Simulation summary

r²SCAN gives ThNiAl (space group P-62m) an interband contribution to ε$_{2}$ at 0.5 eV of 60, an interband contribution to ε$_{2}$ at 0.75 eV of 48, an interband contribution to ε$_{2}$ at 1 eV of 45, an interband contribution to ε$_{2}$ at 1.25 eV of 38, an interband contribution to ε$_{2}$ at 1.5 eV of 38 and an interband contribution to ε$_{2}$ at 2 eV of 25.